Computed values

## La₃Ni₂N₃P₂ (space group I4/mmm)
MACE-MPA-0 (machine-learned potential) results
bulk modulus B0: 117 GPa